Crystal & Space group & Case & Theory & Remark & Result \\
\hline
CZTS & I$\bar{4}$, No. 82 & $\mathrm{Al_{Sn}}$ defect & DFT-HSE06 & - & (-1/0) level relative to the valence band maximum 0.06 eV; (-1/0) level's depth below the conduction band minimum 1.25 eV \\
ordered Mg$_{0.25}$Hg$_{0.75}$Se & P$\bar{4}$3m, No. 215 & $\mathrm{Al_{Mg}}$ defect & r2SCAN+rVV10 with HSE06 band edges & Its formation energy is below zero at every Fermi level, so either the crystal takes up this defect in bulk, or a competing phase that would limit it isn't listed & (0/+1) level relative to the valence band maximum 0.76 eV; (0/+1) level's depth below the conduction band minimum 0.00 eV \\
C$_{19}$H$_{13}$BrO$_3$S & P$\bar{1}$, No. 2 & $\mathrm{V_{C}}$ defect, 2i site at (0.1, 0.12, 0.43) & DD-RSH-CAM & further charges may be stable & (-1/0) level relative to the valence band maximum 4.15 eV; (-1/0) level's depth below the conduction band minimum 0.64 eV \\
Rb3Ac2BiS6 & C2/m & F on S's site, site 8j at 0.23 0.34 0.71 & DFT-HSE06 & further charges may be stable & (-1/+1) level relative to the valence band maximum 2.54 eV; (-1/+1) level's depth below the conduction band minimum 1.22 eV \\
SrBiO3 & P21/c & Cl on O's site, site 4e at 0.34 0.04 0.24 & r2SCAN with HSE06 band edges & further charges may be stable & (-1/+1) level relative to the valence band maximum 0.89 eV; (-1/+1) level's depth below the conduction band minimum 0.30 eV \\
Hg$_2$ZnTe$_3$ & Cc, No. 9 & $\mathrm{Te_{Hg}}$ defect, crystallographic site 4a located at 0, 0.08, 0 & DFT-HSE06 & - & (+1/+2) level relative to the valence band maximum 0.10 eV; (+1/+2) level's depth below the conduction band minimum 0.56 eV; (0/+1) level relative to the valence band maximum 0.27 eV; (0/+1) level's depth below the conduction band minimum 0.39 eV \\
silicon pyrophosphate & P6$_3$/m, No. 176 & $\mathrm{Nb_{Si}}$ defect & DFT-HSE06 & - & (0/+1) level relative to the valence band maximum 3.68 eV; (0/+1) level's depth below the conduction band minimum 4.50 eV; (-1/0) level relative to the valence band maximum 5.47 eV; (-1/0) level's depth below the conduction band minimum 2.72 eV \\
cubic dicalcium germanide & - & $\mathrm{As_{Ge}}$ defect & DFT-HSE06 & - & (0/+1) level relative to the valence band maximum 1.01 eV; (0/+1) level's depth below the conduction band minimum 0.02 eV \\
K2NiF4-type barium orthostannate & - & $\mathrm{V_{O}}$ defect, 4e site (0, 0, 0.16) & DD-RSH-CAM & further charges may be stable & (+1/+2) level relative to the valence band maximum 3.49 eV; (+1/+2) level's depth below the conduction band minimum 2.24 eV; (0/+1) level relative to the valence band maximum 3.76 eV; (0/+1) level's depth below the conduction band minimum 1.97 eV \\
delafossite AgScO$_2$ & - & $\mathrm{Ag_{Sc}}$ defect & r2SCAN with HSE06 band edges & - & (-2/-1) level relative to the valence band maximum 1.94 eV; (-2/-1) level's depth below the conduction band minimum 1.57 eV \\
BaGeTeO$_6$ & P$\bar{6}$c2, No. 188 & $\mathrm{V_{O}}$ defect & DD-RSH-CAM & further charges may be stable & (+1/+2) level relative to the valence band maximum 3.71 eV; (+1/+2) level's depth below the conduction band minimum 3.26 eV; (0/+1) level relative to the valence band maximum 3.83 eV; (0/+1) level's depth below the conduction band minimum 3.14 eV \\
CaAu$_2$O$_4$ & I4$_1$/a, No. 88 & $\mathrm{La_{Ca}}$ defect & DFT-HSE06 & further charges may be stable & (0/+1) level relative to the valence band maximum 3.03 eV; (0/+1) level's depth below the conduction band minimum 0.32 eV \\